Computed values

| formula | space group | system | theory | remark | formation enthalpy [eV] |
|---|---|---|---|---|---|
| CdZn7O8 | P3m1 | neutral O vacancy (site 5 of 8), 64-atom cell, from the pure elements | PBEsol+D3 | doubtful: it includes the strain energy of another functional's geometry | 4.38 |
| CsRhSe2 | R3m, No. 160 | neutral copper at an interstitial site, 28-atom cell, from the pure elements | MACE-MPA-0 (machine-learned potential) | - | 1.07 |
| HfN2Nb | Pbcm, No. 57 | neutral antisite hafnium on the niobium sublattice, 32-atom cell, from the pure elements | GGA-PBEsol | - | -1.00 |
| CuNi4Zr | F-43m, No. 216 | neutral nickel monovacancy, 24-atom cell, from the pure elements | r2SCAN+rVV10 | - | 1.79 |
| BiMg2O6Rh | R3, No. 146 | neutral magnesium self-interstitial, 40-atom cell, from the pure elements | r2SCAN+SOC | doubtful: it includes the strain energy of another functional's geometry | -3.10 |
| VS | P-6m2 | neutral V vacancy, 36-atom cell, S-rich | GGA-PBEsol | - | -1.00 |
| GaAl3N3P | Cm | neutral O interstitial, 32-atom cell, from the pure elements | r²SCAN | - | -1.17 |
| Pb4Se3Sn2Te3 | P1, No. 1 | neutral antisite tellurium on the selenium sublattice (site 2 of 3), 24-atom cell, from the pure elements | PET-OMAD-S (machine-learned potential) | - | 0.30 |
| Nb3PdTi4 | Pmmm, No. 47 | neutral palladium monovacancy, 32-atom cell, from the pure elements | r²SCAN | - | 3.19 |
| La2VPt3Si4 | P-4m2 | neutral Pt interstitial, 30-atom cell, from the pure elements | GGA-PBEsol | - | 1.60 |
| AsAuK2S4 | P21/m, No. 11 | neutral antisite gold on the arsenic sublattice, 32-atom cell, from the pure elements | GGA-PBEsol | - | 3.11 |
| AsGa3P2 | P3m1, No. 156 | neutral gallium self-interstitial, 48-atom cell, from the pure elements | r²SCAN | doubtful | 3.26 |
| Ge2I6Sr | - | neutral iodine monovacancy (next to 1 Ge and 2 Sr) in a sheet, 27-atom cell, from the pure elements | r²SCAN | doubtful: it includes the strain energy of another functional's geometry | 2.81 |
| Al5As3Ga2P4 | P1, No. 1 | neutral aluminum monovacancy (site 5 of 5), 28-atom cell, from the pure elements | PET-OMat-S (machine-learned potential) | - | 4.90 |
| As2B5PSb2 | Imm2, No. 44 | neutral antimony monovacancy (site 1 of 2), 50-atom cell, from the pure elements | GGA-PBEsol | - | 4.16 |
| Al2C4Ta3Zr3 | P3m1, No. 156 | neutral zirconium monovacancy (site 1 of 3), 36-atom cell, from the pure elements | OFR2 | doubtful: it includes the strain energy of another functional's geometry | 4.97 |
| RuCo3Cu2 | Amm2 | neutral Cu vacancy (next to 6 Co and 6 Cu), 36-atom cell, from the pure elements | GGA-PBEsol | - | 1.51 |
| AlNV2 | R-3m, No. 166 | neutral aluminum monovacancy, 28-atom cell, from the pure elements | GGA-PBEsol | - | 2.32 |
| PtSnTa6 | Pm-3, No. 200 | neutral antisite platinum on the tin sublattice, 32-atom cell, from the pure elements | SevenNet-0 (machine-learned potential) | - | -1.12 |
| VNiGa | P63/mmc | neutral V-on-Ga antisite, 36-atom cell, from the pure elements | r²SCAN | doubtful | -0.83 |
| Ni2PO5 | Fddd | neutral Ni vacancy, 32-atom cell, from the pure elements | LDA | doubtful: it includes the strain energy of another functional's geometry | 2.95 |
| Ca4Pd2N | I4/mmm | neutral O interstitial, 35-atom cell, from the pure elements | HSE | doubtful: it includes the strain energy of another functional's geometry | -3.59 |
| MnO4U | Imma, No. 74 | neutral antisite manganese on the uranium sublattice, 24-atom cell, from the pure elements | GGA-PBEsol | - | 6.15 |
| HfZr4C5 | C2/m | neutral C vacancy (site 1 of 3), 30-atom cell, from the pure elements | MACE-MPA-0 (machine-learned potential) | - | 0.85 |